Calculated properties

hybrid DFT (HSE06) gives a Si dangling bond (backed by three Si, a model of the Pb1 centre) with added H near the interface of SiO$_2$ on (001)-oriented Si (structure model 3) (Si side of interface 1, d = 1.1 Å) (remark: one site in one model) a total spin magnetic moment (q = 0) of 0.00 μB.

hybrid DFT (HSE06) predicts that a silicon dangling bond (three carbon neighbors) with added fluorine near the interface between SiO$_2$ and the (11$\bar{2}$0) face of 4H-SiC (interface 1, 0.8 Å inside the 4H-SiC) (remark: one site in one model) has a total spin magnetic moment (q = +2) of 0.00 μB, a shortest bond length of the F atom, to Si, charge state +2 of 1.574 angstrom and a partial charge of the fluorine atom from intrinsic atomic orbitals, charge state +2 of -0.50 e.

hybrid DFT (HSE06) predicts that a vacant O site with NH introduced, near the interface of amorphous SiO$_2$ on amorphous InGaZnO$_4$ (in the amorphous InGaZnO$_4$, 3.3 Å away from interface 1) (remark: one site in one model; the passivant doesn't stay bonded at the defect) has a total spin magnetic moment (q = +4) of 2 μB and a Hirshfeld spin on the main spin-bearing atom, N, q = +4 of 1.04 μB.

hybrid DFT (HSE06) gives Cu on Ga's site with added H near the interface of amorphous Al2O3 on amorphous InGaZnO4 (1.9 Å into the amorphous InGaZnO4 from interface 1) (remark: one site in one model) a total spin magnetic moment (q = -1) of 0.00 μB.

hybrid DFT (HSE06) predicts that V_O with 2 added H near the a-HfO$_2$/a-InGaZn$_4$O$_7$ interface (in the amorphous InGaZn$_4$O$_7$, 0.9 Å away from interface 2) (remark: one site in one model) has a total spin magnetic moment (q = 0) of 0.00 μB.

RPBE-D3(0) on r2SCAN+rVV10 geometries predicts that a single O$_2$ molecule on a free-standing h-BN monolayer with a pore formed by removing one six-membered ring and passivating each of the 6 edge atoms with one H (noncovalently adsorbed) (remark: the molecule can also react with the sheet) has a total magnetization of 2 μB.

hybrid DFT (HSE06) predicts that near-interfacial Si_i defect in a SiO$_2$/Si$_3$N$_4$ stack (6.6 Å into the amorphous Si3N4 from interface 2, bonded to 4 N at charge +4, bonded to 1 H + 2 N + 1 Si at charge -2) (remark: one site in one model; the defect moves or rebonds away from this site) has a total spin magnetic moment (q = +4) of 0.00 μB, a shortest bond length of the Si atom, to N, charge state +4 of 1.698 angstrom and a partial charge of the silicon atom from intrinsic atomic orbitals, charge state +4 of 1.51 e.

hybrid DFT (HSE06) predicts that Pt on Te's site in free-standing monolayer 2H-MoTe2 (remark: such sites, shapes and spins missed their lab check) has a net magnetic moment from spin at q = +1 of 1 μB, a minimum Pt–Mo distance for defect charge +1 of 2.58 angstrom, a Bader partial charge on the Pt atom, cell charge +1 of -0.61 e, a net magnetic moment from spin at q = 0 of 0.0 μB, a minimum Pt–Mo distance for defect charge 0 of 2.63 angstrom and a Bader partial charge on the Pt atom, cell charge 0 of -0.62 e.

hybrid DFT (HSE06) gives B_Se in free-standing monolayer 2H-WSe$_2$ (remark: such sites, shapes and spins missed their lab check) a net magnetic moment from spin at q = +1 of 0.0 μB, a minimum B–W distance for defect charge +1 of 2.05 angstrom, a Bader partial charge on the B atom, cell charge +1 of -0.48 e, a net magnetic moment from spin at q = 0 of 1 μB, a minimum B–W distance for defect charge 0 of 2.08 angstrom and a Bader partial charge on the B atom, cell charge 0 of -0.46 e.

hybrid DFT (HSE06) predicts that V_O near the orthorhombic Hf$_{0.5}$Zr$_{0.5}$O$_2$(100)/amorphous SiO$_2$ interface (0.3 Å into the orthorhombic Hf0.5Zr0.5O2 from interface 1, at a site bonded to 1 Hf + 1 Si + 1 Zr) (remark: one site in one model) has a total spin magnetic moment (q = -1) of 1 μB, a shortest Si-Hf distance across the vacancy in charge state -1 of 2.72 angstrom and a Hirshfeld spin on the main spin-bearing atom, Si, q = -1 of 0.37 μB.

hybrid DFT (HSE06) gives oxygen vacancy near the a-Al$_2$O$_3$/a-In$_3$GaZn$_2$O$_8$ interface (mixed Ga/Zn coordination (2 Ga, 1 Zn), 2.3 Å inside a-In$_3$GaZn$_2$O$_8$ from interface 1) (remark: one site in one model) a total spin magnetic moment (q = +2) of 0.00 μB and a shortest Ga-Zn distance across the vacancy in charge state +2 of 2.93 angstrom.

hybrid DFT (HSE06) predicts that OH_Se substitutional complex in monolayer 1T-ZrSe$_2$ without substrate (remark: such sites, shapes and spins missed their lab check) has a net magnetic moment from spin at q = +1 of 0.0 μB and a net magnetic moment from spin at q = -1 of 0.0 μB.

hybrid DFT (HSE06) gives Bi_Se in free-standing monolayer 2H-MoSe$_2$ (remark: such sites, shapes and spins missed their lab check) a net magnetic moment from spin at q = +1 of 2 μB, a minimum Bi–Mo distance for defect charge +1 of 2.90 angstrom, a Bader partial charge on the Bi atom, cell charge +1 of 0.40 e, a net magnetic moment from spin at q = 0 of 1 μB, a minimum Bi–Mo distance for defect charge 0 of 2.84 angstrom and a Bader partial charge on the Bi atom, cell charge 0 of 0.27 e.

hybrid DFT (HSE06) predicts that O vacancy with added F near the amorphous HfO$_2$/amorphous In$_3$GaZn$_2$O$_8$ interface (in the amorphous HfO$_2$, 0.8 Å away from interface 1) (remark: one site in one model) has a total spin magnetic moment (q = +1) of 0.00 μB, a shortest bond length of the F atom, to Hf, charge state +1 of 2.247 angstrom and a partial charge of the fluorine atom from intrinsic atomic orbitals, charge state +1 of -0.51 e.